At the r2SCAN molecular dynamics level, the recoil ejection of Br from the surface of Br-modified Si(100) (8.5 Br atoms/nm² added to the clean p(2×2) buckled-dimer surface) (kick along the outward normal to the Br atom, which has 1 Br-Si bond to the surface and is outermost, 1.18 nm² cell at 0 K, one trajectory after a recoil of 3.668 eV) shows a ΔPE at 17.47 fs of 0.48 eV, a ΔPE at 38.66 fs of 1.18 eV, a ΔPE at 66.48 fs of 1.97 eV, a ΔPE at 126.1 fs of 2.42 eV, a ΔPE at 233.42 fs of 2.51 eV and a ΔPE at 281.12 fs of 2.40 eV.
According to r2SCAN molecular dynamics, one impact of a neutral 25 eV Ar atom on amorphous SiO2 covered with Si-CH3 at 4.1 per 100 Å² (incident along the normal, aimed at a point 0.1 Å from the highest Si atom, on a line that passes 1.28 Å from H 1.7 Å above the top and 1.40 Å from C 0.8 Å above the top, slab at 0 K, depths below the host's highest atom, negative above it) (remark: the total energy wasn't well conserved; one trajectory, not a mean; a learned potential made the glass) has a ΔPE at 535.2 fs of 5.44 eV.